Simulation summary

| Compound | System | Theory | Remark | C_Q(¹⁷O) [MHz] |
|---|---|---|---|---|
| amorphous InGaZnO4 | O atom (bonded to 1 In, 1 Ga and 1 Zn; 3.31 Å from the defect) at interstitial H (charge -1; as a hydroxyl; nearest metals Zn at 2.4 Å, In at 2.6 Å, In at 2.6 Å, Zn at 2.8 Å and In at 3.2 Å) | HSE06 on r2SCAN geometries | such values missed their lab check; a learned potential made the glass; it may ionize in a larger cell; metals trap two of the electrons, and in HSE06 such forms are almost never as stable as charge +1; includes a lasting rearrangement of the glass | -4.21 |